First-principles data

Task: estimate the r2SCAN+rVV10 result for monoclinic Au3Cu3Cs2S4(3 1 -1) surface in Cm.
Answer: surface energy γ 0.35 J m-2

Q: What does r2SCAN+rVV10 give for monoclinic Si2O7B2(0 0 1) surface in Cm?
A: The surface energy γ is 0.44 J m-2.

Task: estimate the r2SCAN result for tetragonal Al8F25(2 0 1) surface in P-42m (remark: may be polar).
Answer: surface energy γ 0.89 J m-2

Task: estimate the r2SCAN result for the (102) surface of CaB2C2 in P4/mbm.
Answer: surface energy γ 1.54 J m-2